| crystal | space group | case | theory | remark | result | measured |
|---|---|---|---|---|---|---|
| BaGe7P12 | R-3 | - | DFT-HSE06 | - | calculated minimum direct band gap 1.74 eV | - |
| ThNTe$_{2}$ | Cmcm | - | rev-vdW-DF2 | - | heat of formation -1.1 eV per atom | - |
| LiMn(O$_{2}$)(PO$_{4}$) | C2/m | - | r²SCAN+U | - | heat of formation -1.9 eV per atom | - |
| Cs$_{2}$PbF$_{6}$ | P-3m1 | - | r²SCAN+rVV10 | - | heat of formation -2.7 eV per atom | - |
| AlCrO4 | Cmcm | - | r²SCAN+U | - | maximum local magnetic moment 0.76 μ_B; saturation magnetic polarisation J$_{s}$ 0.00 T; energy advantage of parallel spin alignment over the best alternative arrangement -2 meV per magnetic atom | - |
| Ni11Ge2Te4 | P4mm | - | r²SCAN+rVV10 | - | mean atomic volume 15 Å3/atom | - |
| RaCd2As2 | I4/mmm | - | r²SCAN+rVV10 | - | heat of formation -0.7 eV per atom | - |
| ScNiSi | Pnma | - | DFT-r2SCAN | - | bulk modulus B$_{0}$ 142 GPa | - |
| ScFe2Ir5 | I4/mmm | - | DFT-PBE | - | net magnetization 0.0 μB/atom | - |
| Li$_{2}$ScInBr$_{6}$ | P-3 | - | r²SCAN+rVV10 | - | heat of formation -1.6 eV per atom | - |
| Cs2Pd3TlS2 | P-3m1 | - | DFT-r2SCAN | - | density 5.76 g/cm^3; decomposition energy ΔE$_{d}$ (compound minus competing phases) 104 meV per atom; cohesive energy (E$_{coh}$) 3.36 eV per atom; total density of states (TDOS) at E$_{F}$ 0.26 per eV per atom | - |
| AlF$_{3}$ | Cmmm | - | DFT-r2SCAN | - | density 2.80 g/cm^3; decomposition energy ΔE$_{d}$ (compound minus competing phases) 51 meV per atom | AlF3 (trigonal, R-3c): density 3.1 g/cm³ |
| NaOsF$_{6}$ | Fm-3m | - | DFT-r2SCAN | - | FM stabilisation energy with both spin configurations on a common structure -2.0 meV per magnetic atom; change in the magnetic energy difference (antiparallel minus parallel) per 1% volume increase 0.12 meV per magnetic atom; volume change on going from antiparallel to parallel spin order 0.05 %; ratio of magnetic moment magnitudes, parallel to antiparallel spin order 1.00 | - |
| Sr2InPaO6 | I4/m | - | DFT-PBE | - | calculated bandgap 3.3 eV | - |
| TaNiOs$_{2}$ | Ama2 | - | DFT-r2SCAN | - | mean atomic volume 14 Å3/atom | - |
| Na$_{5}$P$_{3}$O$_{10}$ | C2/c | - | DFT-r2SCAN | - | net magnetization 0.0 μB/atom | - |
| cubic KOsO$_{3}$ | - | - | DFT-r2SCAN | - | heat of formation -1.4 eV per atom | - |
| BaAcScHfO6 | P-1 | - | DFT-r2SCAN | - | heat of formation -3.7 eV per atom | - |
| PdAuGa$_{4}$ | R-3m | - | DFT-r2SCAN | - | mean atomic volume 18 Å3/atom | - |
| Li$_{4}$CrMn$_{2}$P$_{3}$ | P4/nmm | - | DFT-r2SCAN | - | mean atomic volume 15 Å3/atom | - |
| Zn2P2S6 | P-1 | - | DFT-r2SCAN | - | calculated energy gap of a single layer in vacuum 2.91 eV | - |
| La2HfN3F | P4/nmm | - | DFT-PBE | - | mean atomic volume 16 Å3/atom | - |
| Li$_{4}$ZnFe$_{3}$O$_{8}$ | R-3m | - | DFT-r2SCAN | - | density 4.50 g/cm^3; cohesive energy (E$_{coh}$) 4.59 eV per atom; total density of states (TDOS) at E$_{F}$ 0.31 per eV per atom | - |
| LuZn$_{3}$GaO$_{6}$ | R3m | - | DFT-HSE06 | - | mean atomic volume 12 Å3/atom | - |
| CuSe$_{2}$O$_{5}$ | C2/c | bands: r2scan | DFT-r2SCAN | - | energy width W of the d bands nearest the Fermi level 0.85 eV; maximum hopping amplitude t$_{max}$ of the frontier d bands 0.162 eV; spread of the on-site energies of the frontier d orbitals 0.00 eV | - |
| Ta$_{2}$CuSnAs$_{4}$ | I-42m | non-spin-polarized | DFT-r2SCAN | - | shear modulus μ 11 GPa; Young's modulus 30 GPa | - |
| HfTa3Ge2 | P4mm | - | DFT-PBE | - | net magnetization 0.0 μB/atom | - |
| CoOs$_{3}$Al$_{5}$ | Cmcm | - | DFT-r2SCAN | - | heat of formation -0.5 eV per atom | - |
| CuFeSiO4 | I-4 | - | r²SCAN+rVV10 | - | density 4.17 g/cm^3; cohesive energy (E$_{coh}$) 5.50 eV per atom | - |
| Hg$_{3}$In$_{2}$Te$_{4}$ | C2/c | - | r²SCAN+rVV10 | - | density 7.74 g/cm^3; decomposition energy ΔE$_{d}$ (compound minus competing phases) 83 meV per atom; cohesive energy (E$_{coh}$) 2.16 eV per atom | - |
| BeSO$_{4}$ | P3$_{1}$21 | - | DFT-r2SCAN | - | calculated bandgap 7.8 eV | - |
| SrCeGa$_{4}$ | P6/mmm | - | DFT-r2SCAN | the magnetic order is undecided | maximum local magnetic moment 0.96 μ_B; saturation magnetic polarisation J$_{s}$ 0.00 T; magnitude of the spin polarisation of the Fermi-level density of states 0.0 %; energy advantage of parallel spin alignment over the best alternative arrangement -3 meV per magnetic atom | - |